[MACE-MPA-0 (machine-learned potential)] Na2Cu2TiTe4 (space group C2/m): lowest Γ-point phonon frequency excluding acoustic modes (imaginary reported as negative) = 31.45 1/cm
[optPBE-vdW] rhombohedral graphite (carbon) (space group R-3m) (remark: doubtful: the k-mesh, or the interpolation on it, may be too coarse; without LO-TO splitting): highest phonon wavenumber at q = 0 (without LO–TO splitting) = 1543 1/cm; vs experiment: C (diamond, Fd-3m): highest zone-centre phonon 1332 cm⁻¹ (single crystal, T2g, Raman)
[SevenNet-0 (machine-learned potential)] BaVNiP2 (space group I-4m2), +0.8% (110) biaxial strain: lowest Γ-point phonon frequency excluding acoustic modes (imaginary reported as negative) = 78.39 1/cm
[PBEsol] Ir4Ru (space group I4/m): DOS within ~0.4 eV of E_F = 0.901 states/eV per atom, maximum zone-centre phonon frequency ω_max of the modelled cell = 221.6 1/cm
[PBEsol] Si2CGe (space group P-4m2), -1% uniaxial strain parallel to [100] (remark: without LO-TO splitting): highest phonon wavenumber at q = 0 (without LO–TO splitting) = 638 1/cm
[HSE06] VTa2N3 (space group R32) (remark: without LO-TO splitting): highest phonon wavenumber at q = 0 (without LO–TO splitting) = 655 1/cm
[AM05] NbCr2C2 (space group R-3m): calculated band gap = 0.0 eV
[rVV10] YClBr2 (space group C2/m), +0.75% (001) biaxial strain (remark: without LO-TO splitting): highest phonon wavenumber at q = 0 (without LO–TO splitting) = 252 1/cm
[PET-MAD-S 1.6+D3(BJ) (machine-learned potential)] Ca2PtSe (space group P4/mmm): formation energy = -1.4 eV/atom
[r2SCAN] Hf3RuN4 (space group Cmmm): mass per unit volume = 12.53 g/cm3, mean nearest-neighbour (NN) spacing = 2.179 Å, a = 6.075 Å, unit-cell parameter b = 9.436 Å, unit-cell edge length c = 3.203 Å, average nearest-neighbor distance at the 6-coordinate Ru site = 2.336 Å
[HSE06] La4Pt4Sb3As (space group Imm2): calculated band gap = 0.0 eV
[BEEF-vdW] TiRuCoGa (space group F-43m), at 4 GPa: DOS within ~0.2 eV of E_F = 0.143 states/eV per atom
[EAM (force field)] TaWTi (space group Amm2): lowest Γ-point phonon frequency excluding acoustic modes (imaginary reported as negative) = 59.34 1/cm
[HSE06] Cd2HgZnSe3S (space group Pmm2), -1.2% (001) biaxial strain: lowest Γ-point phonon frequency excluding acoustic modes (imaginary reported as negative) = 27.10 1/cm
[PET-OMat-S (machine-learned potential)] NaHgI3 (space group C2/m): V/N = 43 Å³/atom
[LDA] TiNbSi (space group P4/nmm): V/N = 16 Å³/atom